Relaxed structures from a DFT study of Hf on Al's site next to Sc on Al's site in AlN (P63mc)

They can include metastable forms, forms that only their symmetry keeps from distorting, and reference structures, such as a clean host or a free molecule. Many lattices were held, and may come from another functional. Learned potentials proposed many of the starting structures, and made any amorphous part.

A supercell with the defect (78 Al, 1 Hf, 80 N and 1 Sc atoms, net moment 1 μB), relaxed in HSE06:
160
Lattice="-12.4285 0 0 6.2142 -5.3817 9.9579 -1.5536 13.4542 0" pbc="T T T"
Al -6.207 1.823 0.001
Al -3.112 1.796 0.001
Al -7.757 4.462 0.001
Al -4.652 4.491 0.006
Al -1.568 4.476 0.002
Al -6.204 7.163 0.004
Al -3.114 7.176 0.001
Al -7.737 9.868 0.004
Al -4.667 9.867 0.001
Al -3.114 12.567 0.006
N -10.87 -0.9 1.897
N -4.659 -0.903 1.9
N -1.55 -0.896 1.905
N -9.325 1.799 1.904
N -6.211 1.801 1.908
N -3.108 1.789 1.904
N 0 1.793 1.898
N -10.878 4.489 1.896
N -7.767 4.477 1.904
N -4.657 4.486 1.911
N -1.557 4.479 1.906
N -9.319 7.176 1.889
N -6.209 7.167 1.91
N -3.108 7.176 1.906
N -0.008 7.169 1.899
N -7.757 9.856 1.919
N -4.657 9.869 1.903
N -1.557 9.865 1.901
N -10.886 9.845 2.026
N -7.758 -0.879 2.072
Al -10.873 0.9 2.492
Al -7.767 0.923 2.527
Al -4.665 0.891 2.486
Al -1.55 0.896 2.487
Al -9.326 3.59 2.489
Al -6.21 3.59 2.496
Al -3.11 3.581 2.491
Al 0.003 3.586 2.483
Al -10.875 6.279 2.485
Al -7.766 6.271 2.483
Al -4.656 6.276 2.5
Al -1.56 6.272 2.49
Al -0.036 8.947 2.53
Al -9.288 8.955 2.54
Al -6.204 8.966 2.489
Al -3.112 8.97 2.494
Al -7.755 11.651 2.533
Al -4.658 11.662 2.493
Al -1.552 11.662 2.493
Al -10.871 11.678 2.556
N -9.336 -1.793 4.438
N -6.201 -1.801 4.425
N -3.104 -1.791 4.391
N 0.003 -1.793 4.39
N -7.771 0.92 4.422
N -4.665 0.891 4.386
N -1.546 0.892 4.385
N 1.554 0.897 4.393
N -9.326 3.591 4.389
N -6.213 3.592 4.401
N -3.108 3.579 4.394
N 0.008 3.583 4.377
N -7.777 6.277 4.375
N -4.657 6.277 4.412
N -1.552 6.279 4.388
N 1.556 6.279 4.381
N -9.314 8.964 4.42
N -6.213 8.975 4.382
N -3.107 8.971 4.394
N -0.012 8.964 4.409
Al -6.232 7.185 4.949
Al -7.766 -0.891 4.973
Al -4.655 -0.899 4.991
Al -1.55 -0.901 4.979
Al 1.546 -0.892 4.999
Al -9.328 1.801 4.991
Al -6.211 1.792 4.982
Al -3.105 1.773 4.96
Al 0.002 1.793 4.978
Al -7.776 4.488 4.97
Al -4.658 4.476 4.983
Al -1.543 4.477 4.951
Al 1.551 4.486 4.977
Al -9.323 7.169 4.988
Al -3.097 7.182 4.986
Al 0.007 7.172 4.975
Al -7.76 9.864 4.999
Al -4.664 9.869 4.975
Al -1.555 9.871 4.988
Al 1.549 9.862 4.99
N -1.533 4.471 6.833
N -6.254 7.2 6.827
N -6.222 -3.583 6.891
N -3.119 -3.583 6.867
N 0.01 -3.581 6.875
N 3.105 -3.589 6.888
N -7.772 -0.896 6.879
N -4.661 -0.898 6.887
N -1.55 -0.91 6.878
N 1.551 -0.892 6.892
N -6.215 1.782 6.877
N -3.101 1.758 6.851
N 0.001 1.79 6.879
N 3.101 1.799 6.888
N -7.781 4.493 6.867
N -4.655 4.466 6.909
N 1.55 4.486 6.876
N -9.326 7.176 6.879
N -3.093 7.18 6.899
N 0.023 7.183 6.856
Al -3.058 3.548 7.391
Al -6.251 3.57 7.438
Al -4.705 6.312 7.37
Al -1.506 6.26 7.426
Al -6.221 -1.788 7.467
Al -3.108 -1.793 7.473
Al 0.005 -1.794 7.479
Al 3.106 -1.794 7.467
Al -7.777 0.891 7.465
Al -4.66 0.893 7.464
Al -1.543 0.88 7.464
Al 1.553 0.898 7.478
Al 0.006 3.583 7.477
Al 3.098 3.591 7.471
Al -7.776 6.286 7.464
Al 1.558 6.278 7.472
Al -6.222 8.979 7.464
Al -3.108 9.006 7.465
Al 0 8.968 7.469
Al 3.103 8.97 7.471
N -4.87 6.358 9.209
N -1.556 -4.326 9.329
N -6.339 3.524 9.331
N -2.964 3.459 9.273
N -1.361 6.206 9.279
N 1.555 -4.483 9.374
N 4.655 -4.478 9.374
N -4.683 -4.443 9.366
N -6.226 -1.779 9.37
N -3.123 -1.763 9.371
N 0.023 -1.776 9.375
N 3.104 -1.798 9.372
N -4.669 0.905 9.369
N -1.525 0.857 9.366
N 1.56 0.894 9.375
N 4.637 0.875 9.369
N 0.023 3.562 9.377
N 3.082 3.583 9.369
N -7.806 6.282 9.367
N 1.588 6.276 9.369
Al -3.07 1.72 9.948
Hf -4.584 4.496 9.926
Sc -3.082 7.112 9.938
Al -6.297 7.231 9.95
Al -6.23 -3.566 9.956
Al -3.117 -3.553 9.955
Al -4.673 -0.891 9.955
Al -6.252 1.756 9.955
Al 4.609 4.489 9.956
Al 0.054 7.173 9.952
